HSE06 predicts that a (100)-oriented surface of SrCa2Cu9 (C2/m, monoclinic) (thickness t = 4.2 Å) has a computed electronic band gap of 0.0 eV. OFR2 predicts that an atomically thin sheet of SnAu2F8 (P-1, triclinic) (1 monolayer) has a computed electronic band gap of 1.7 eV. r2SCAN gives RuPtCuAl (Pmmm) a computed electronic band gap of 0.0 eV. HSE06 gives a (010)-oriented surface of Ag2CdSiS3Te (Cm, monoclinic) (thickness t = 7.9 Å) a computed electronic band gap of 2.5 eV. DD-r2SCANH predicts that SrAs2SeS3 (P1, triclinic) has a computed electronic band gap of 2.3 eV. LDA gives a (10-10) film of Hf2Ni4ZnGa (about 10 Å thick) a computed electronic band gap of 0.0 eV. HSE12s gives LuClBr2 (C2/m, monoclinic) a computed electronic band gap of 5.4 eV. HSE06 gives a (101)-oriented surface of Rb2TeO2F4 (I4/m, tetragonal) (thickness t = 10.2 Å) a computed electronic band gap of 5.5 eV.